adsorbate-free (111) surface of CoSi2 with Si/Co/Si as its top three atomic layers, C atom (in CH3; bonded to 3 H, and to Si of the surface) of reacted ZnMe2 (split into CH3Zn (on Co) and CH3 (on Si)), adsorbate coverage of 0.91 per nm²
functional: r2SCAN ΔSCF on r2SCAN+rVV10 geometries
remark: not checked against measurements; other products may be lower
core-level C 1s binding-energy shift (relative to C bonded to 3 H and Zn in gaseous ZnMe2, after adding the adsorbate-free surface's work function): -1.11 eV
initial-state part of the C 1s shift (relative to C bonded to 3 H and Zn in gaseous ZnMe2, after adding the adsorbate-free surface's work function): 1.32 eV
final-state (screening) part of the C 1s shift (relative to C bonded to 3 H and Zn in gaseous ZnMe2, after adding the adsorbate-free surface's work function): -2.43 eV

dried a-SiO2 slab with a free OH coverage of 1.4 nm⁻² and strained Si exposed at the surface, C atom (bonded to 2 H, C and N; one of 3 alike) of intact adsorbed NEt3, adsorbate coverage of 0.69 per nm²
functional: PBEsol ΔSCF on r2SCAN+rVV10 geometries
remark: not checked against measurements; one small patch, and a learned potential made the glass; the surface is metastable, as it has a lower form
core-level C 1s binding-energy shift (relative to C bonded to 2 H, N and C in gaseous NEt3): 0.95 eV

OH-terminated amorphous Al2O3 (7.2 OH nm⁻²), C atom (in C2H5Zn; bonded to 3 H and C) of reacted ZnEt2 (split into C2H5Zn (on O) and C2H5 (on Al)), adsorbate coverage of 0.45 per nm²
functional: r2SCAN ΔSCF on r2SCAN+rVV10 geometries
remark: not checked against measurements; one small patch, and a learned potential made the glass; the surface is metastable, as it has a lower form; other products may be lower
core-level C 1s binding-energy shift (relative to C bonded to 3 H and C in gaseous ZnEt2): -0.86 eV
initial-state part of the C 1s shift (relative to C bonded to 3 H and C in gaseous ZnEt2): 0.00 eV
final-state (screening) part of the C 1s shift (relative to C bonded to 3 H and C in gaseous ZnEt2): -0.86 eV

bare (0001)-oriented ruthenium surface, C atom (in C11H13Hf; bonded to H, 2 C and Hf; one of 8 alike) of reacted HfCp2Me2 (split into C11H13Hf (on Ru) and CH3 (on Ru)), adsorbate coverage of 0.99 per nm²
functional: PBEsol ΔSCF on r2SCAN+rVV10 geometries
remark: not checked against measurements; other products may be lower; a charge-transfer final state, so the main line may lie higher
core-level C 1s binding-energy shift (relative to C bonded to H, 2 C and Hf in gaseous HfCp2Me2, after adding the adsorbate-free surface's work function): -0.15 eV

bare Mo(110), C atom (in C2H5; bonded to 3 H and C, and to Mo of the surface) of reacted AlEt3 (split into C4H10Al (on Mo) and C2H5 (on Mo)), coverage 0.89 per nm²
functional: r2SCAN ΔSCF on r2SCAN+rVV10 geometries
remark: not checked against measurements; other products may be lower
core-level C 1s binding-energy shift (relative to C bonded to 3 H and C in gaseous AlEt3, after adding the adsorbate-free surface's work function): -0.45 eV
initial-state part of the C 1s shift (relative to C bonded to 3 H and C in gaseous AlEt3, after adding the adsorbate-free surface's work function): 2.42 eV
final-state (screening) part of the C 1s shift (relative to C bonded to 3 H and C in gaseous AlEt3, after adding the adsorbate-free surface's work function): -2.87 eV

bare TiSi2 (001) substrate (C54 phase), C atom (in C8H21N2Si; bonded to N and 3 C; one of 2 alike) of reacted SiH2(NHtBu)2 (split into C8H21N2Si (on Si and Ti) and H (on Si)), adsorbate coverage of 0.64 per nm²
functional: RPBE ΔSCF on r2SCAN+rVV10 geometries
remark: not checked against measurements; the thin slab distorts; the surface is metastable, as it has a lower form; other products may be lower; the hole is probably overscreened in this small cell
core-level C 1s binding-energy shift (relative to C bonded to N and 3 C in gaseous SiH2(NHtBu)2, after adding the adsorbate-free surface's work function): -0.87 eV

hydrogen-passivated Si(100)-2×1 surface with a single H on every dimer atom, C atom (in C7H10Ru; bonded to 2 H and 2 C) of the adsorbed product of the step Si-H* + Ru(EtCp)(dmpd) → Si-Ru(EtCp)* + Hdmpd (dmpd = 2,4-dimethylpentadienyl), adsorbate coverage of 0.85 per nm²
functional: HSE06 ΔSCF on r2SCAN+rVV10 geometries
remark: not checked against measurements; the product may have lower forms
core-level C 1s binding-energy shift (relative to C bonded to 2 H and 2 C in gaseous Ru(EtCp)(dmpd)): -0.28 eV

bare (111)-oriented iridium surface, C atom (bonded to H and 2 C; one of 4 alike) of intact adsorbed MgCp2, adsorbate coverage of 0.98 per nm²
functional: r2SCAN ΔSCF on r2SCAN+rVV10 geometries
remark: not checked against measurements; partly dissociated, with a bond stretched by over 18%
core-level C 1s binding-energy shift (relative to C bonded to H, 2 C and Mg in gaseous MgCp2, after adding the adsorbate-free surface's work function): -0.58 eV
initial-state part of the C 1s shift (relative to C bonded to H, 2 C and Mg in gaseous MgCp2, after adding the adsorbate-free surface's work function): 1.98 eV
final-state (screening) part of the C 1s shift (relative to C bonded to H, 2 C and Mg in gaseous MgCp2, after adding the adsorbate-free surface's work function): -2.56 eV

β-Si3N4(0001) surface with 6.0 NH2 and 6.0 NH groups per nm², C atom (in C7H14HfN3; bonded to H, 2 C and Hf; one of 5 alike) of the adsorbed product of the step N-Hf(C5H5)(NMe2)2* + N2H4 → N-Hf(C5H5)(NMe2)(NHNH2)* + HNMe2 (earlier: HfCp(NMe2)3 binds at N-H and loses NMe2 as HNMe2), adsorbate coverage of 0.67 per nm²
functional: PBEsol ΔSCF on r2SCAN+rVV10 geometries
remark: not checked against measurements; the product may have lower forms
C 1s XPS chemical shift vs. C bonded to H, 2 C and Hf in the free HfCp(NMe2)3 molecule: -0.88 eV

OH-terminated m-HfO2(-111) (terminal OH: 2.3 nm⁻², bridging OH: 2.3 nm⁻²), C atom (in C3H9Si; bonded to 3 H and Si; one of 3 alike) of the adsorbed product of the step O-H* + SiMe3(NMe2) → O-SiMe3* + HNMe2, adsorbate coverage of 0.76 per nm²
functional: HSE06 ΔSCF on r2SCAN+rVV10 geometries
remark: not checked against measurements; the product may have lower forms
binding-energy offset of the C 1s XPS peak from that of C bonded to 3 H and one Si in gas-phase N-(trimethylsilyl)dimethylamine: -0.38 eV

hydroxyl-covered wurtzite-type ZnO(0001) bearing 5.6 bridge-bonded OH groups per square nanometer, C atom (in C4H10Ga; bonded to 2 H, C and Ga; one of 2 alike) of the adsorbed product of the step O-H* + GaEt3 → O-GaEt2* + C2H6, adsorbate coverage of 0.92 per nm²
functional: HSE06 ΔSCF on r2SCAN+rVV10 geometries
remark: not checked against measurements; the slab has an unscreened polarization field; the product may have lower forms
core-level C 1s binding-energy shift (relative to C bonded to 2 H, C and Ga in gaseous GaEt3): -2.41 eV

SiO2/4H-SiC structure with polar interfaces, C atom (bonded to 1 O at 1.49 Å and 3 Si at 1.86 to 1.95 Å; 0.7 Å into the 4H-SiC from the interface at the C face (000-1) of 4H-SiC) in a stack
functional: HSE06 ΔSCF
remark: atoms' shifts narrowly missed their lab check; one small model of the interface
C 1s binding energy shift relative to the average inside the 4H-SiC: 1.72 eV

bare NiAl(110), C atom (bonded to H and 2 C; one of 4 alike) of intact adsorbed benzotriazole, coverage 1.08 per nm²
functional: RPBE ΔSCF on r2SCAN+rVV10 geometries
remark: not checked against measurements
core-level C 1s binding-energy shift (relative to C bonded to H and 2 C in gaseous benzotriazole, 1.38 and 1.40 Å from its heavy neighbours, after adding the adsorbate-free surface's work function): -1.38 eV